DFT results

| Compound | System | Theory | Remark | Nuclear quadrupole coupling constant C_Q of ⁶⁷Zn [MHz] | ηQ |
|---|---|---|---|---|---|
| InGaZnO4 in the amorphous phase | Zn atom (bonded to 4 O; 3.29 Å from the defect) at an O vacancy (charge 0; the missing O was bonded to 2 In and 2 Ga; nearest metals In at 1.6 Å, Ga at 2.0 Å, Ga at 2.4 Å, In at 2.6 Å and Zn at 2.9 Å) | DFT-r2SCAN | such values missed their lab check; a learned potential made the glass | -16.6 | 0.18 |